Crystal  Case  Functional  Remark  O 1s binding energy shift in the initial-state approximation, relative to the O mean in the pristine film [eV]  Initial-state O 1s core-level shift (CLS) from the same atom's binding energy in the pristine structure [eV]
Ga₂O₃ with an amorphous structure  O atom (bonded to 3 Ga; 3.00 Å from the defect) at interstitial H (charge +1; as a hydroxyl; nearest metals Ga at 2.4 Å, Ga at 2.5 Å, Ga at 2.7 Å, Ga at 3.0 Å and Ga at 3.5 Å)  r2SCAN meta-GGA  not checked against measurements; a learned potential made the glass; includes a lasting rearrangement of the glass; without the cell's charged background, about 0.2 eV higher per unit of positive charge; with the core hole its sign may differ  0.03  0.02
amorphous In-Zn oxide (In:Zn = 2:1)  O atom (neighbours In at 2.04 Å (which has 4 O), In at 2.11 Å (6 O), In at 2.20 Å (5 O); 2.5 Å from the defect) at interstitial H (charge -1; as H on metal; nearest metals In at 1.8 Å, In at 1.8 Å, In at 3.2 Å, In at 3.5 Å and In at 3.6 Å)  r2SCAN meta-GGA  not checked against measurements; a learned potential made the glass; usually not the lowest form at this charge; includes a lasting rearrangement of the glass; without the cell's charged background, about 0.2 eV higher per unit of positive charge; with the core hole its sign may differ  -0.46  -0.50
amorphous In-Ga-Zn oxide (In:Ga:Zn = 2:1:1)  O atom (bonded to 4 In; 3.11 Å from the defect) at an O vacancy with one H 2.6 Å away (charge -1; as H on metal; the missing O was bonded to 3 In; the metals nearest to the vacant site are In at 1.7 Å, In at 1.8 Å, In at 2.3 Å, In at 3.1 Å and Ga at 3.4 Å)  r2SCAN meta-GGA  not checked against measurements; a learned potential made the glass; it may ionize in a larger cell; metals trap two of the electrons, and in HSE06 such forms are almost never as stable as charge +1; without the cell's charged background, about 0.2 eV higher per unit of positive charge; with the core hole its sign may differ  -0.31  -0.07
non-crystalline In–Ga–Zn oxide with [In]:[Ga]:[Zn] = 5:1:6  O atom (bonded to 3 In; 3.95 Å from the defect) at interstitial H (charge -1; as a hydroxyl; nearest metals Zn at 2.4 Å, Zn at 2.4 Å, In at 2.6 Å, In at 2.7 Å and Ga at 3.1 Å)  r2SCAN meta-GGA  not checked against measurements; a learned potential made the glass; it may ionize in a larger cell; metals trap two of the electrons, and in HSE06 such forms are almost never as stable as charge +1; without the cell's charged background, about 0.2 eV higher per unit of positive charge; with the core hole its sign may differ  -0.59  0.08
amorphous gallium zinc oxide with an atomic Ga:Zn ratio of 1:1  O atom (bonded to 2 Ga and 2 Zn; 3.75 Å from the defect) at interstitial H (charge -1; as a hydroxyl; nearest metals Zn at 2.2 Å, Zn at 2.4 Å, Ga at 2.5 Å, Ga at 3.0 Å and Ga at 3.0 Å)  r2SCAN meta-GGA  not checked against measurements; a learned potential made the glass; metals trap two of the electrons; includes a lasting rearrangement of the glass; without the cell's charged background, about 0.2 eV higher per unit of positive charge; with the core hole its sign may differ  0.30  0.14
amorphous In-Ga-Zn oxide (In:Ga:Zn = 2:1:3)  O atom (bonded to 4 Zn; 2.51 Å from the defect) at interstitial H (charge +1; as a hydroxyl; nearest metals In at 2.5 Å, Zn at 2.6 Å, In at 2.6 Å, Zn at 2.7 Å and Zn at 2.8 Å)  r2SCAN meta-GGA  not checked against measurements; a learned potential made the glass; without the cell's charged background, about 0.2 eV higher per unit of positive charge; with the core hole its sign may differ  0.04  0.20
amorphous In-Ga oxide (In:Ga = 3:1)  O atom (bonded to 3 In; 1.97 Å from the defect) at interstitial H (charge +1; as a hydroxyl; nearest metals In at 2.5 Å, In at 2.7 Å, In at 2.9 Å, In at 3.2 Å and In at 3.3 Å)  r2SCAN meta-GGA  not checked against measurements; a learned potential made the glass; without the cell's charged background, about 0.2 eV higher per unit of positive charge; with the core hole its sign may differ  0.20  0.07
amorphous indium gallium oxide with an atomic In:Ga ratio of 1:2  O atom (neighbours Ga at 1.87 Å (which has 4 O), Ga at 1.89 Å (4 O), Ga at 1.93 Å (4 O); 1.67 Å from the defect) at an O vacancy (charge +2; the missing O was bonded to 1 In and 2 Ga; nearest metals Ga at 2.0 Å, Ga at 2.1 Å, In at 2.2 Å, Ga at 3.3 Å and Ga at 3.5 Å)  r2SCAN meta-GGA  not checked against measurements; a learned potential made the glass; without the cell's charged background, about 0.2 eV higher per unit of positive charge; with the core hole its sign may differ  1.06  1.33